We ran rev-vdW-DF2//r2SCAN+rVV10 on the reaction La-O-H* + InMe3 → La-O-InMe2* + CH4 (next cycle's ligand exchange; following O-H* + LaCp3 → O-La(C5H5)2* + CpH and then O-La(C5H5)2* + H2O → O-La(C5H5)(OH)* + CpH and then O-La(C5H5)(OH)* + H2O → O-La(OH)2* + CpH; the grafted La is bonded to two O and two OH of the surface) on hydroxylated α-cristobalite SiO2(101) (single silanols, 4.9 OH/nm²) (simulation cell of area 1.63 nm²) (remark: r2SCAN+rVV10 missed its lab check on barriers; a higher saddle may lie on the way; the reference surface relaxed to a lower form; the starting fragment isn't quite the equation's) and found that its activation energy from the adsorbed state is 0.82 eV, its energy of the activated complex with the isolated reactants taken as zero is -0.19 eV and its E_a,rev (from adsorbed products) is 1.61 eV.